With GGA-PBEsol, we obtain for Au3Mg4 (space group I4/mmm) (+1.2% biaxial strain in the (110) plane) an average volume per atom of 18.5 Å3/atom.

With rVV10, we obtain for C4H12Sn (space group Pnma) an average volume per atom of 9.7 Å3/atom.

Calculations on Sr3MnN3 (space group Cmcm) with N12 yield an average volume per atom of 17.5 Å3/atom.

With optPBE-vdW, we obtain for mercury(II) cyanamide (space group P21/c) (-1.5% biaxial strain in the (001) plane) a calculated lowest direct band-gap energy E_dir of 2.106 eV.

Calculations on cubic sodium tantalate (space group Pm-3m) with PET-OMat-S (machine-learned potential) yield a Hill shear modulus of 109.1 GPa, a VRH-averaged elastic modulus E of 275.5 GPa, a C11 of 435.6 GPa, a C12 of 71.68 GPa, a C44 of 76.51 GPa and a polycrystalline Poisson's ratio ν (Hill average) of 0.262.

With vdW-DF3-opt1, we obtain for Ta2SiC (space group P63/mmc) an average volume per atom of 13.7 Å3/atom.

With MACE-MPA-0 (machine-learned potential), we obtain for Ta4Fe3 (space group P6/mmm) a C44 of 69.82 GPa, a polycrystalline Poisson's ratio ν (Hill average) of 0.326, a longitudinal sound velocity v_l (polycrystalline) of 4.706 km s⁻¹, a transverse acoustic velocity v_T in polycrystalline form of 2.390 km s⁻¹ and a Debye temperature Θ_D from the average sound velocity of 323.5 K.

With evGW@r2SCAN, we obtain for tantalum pentoxide (space group C2/m) (+0.8% uniaxial strain along [001]) a calculated energy band gap of 6.01 eV. Experimentally, Ta2O5 (phase not stated) has a band gap of 4.0 eV (n-type).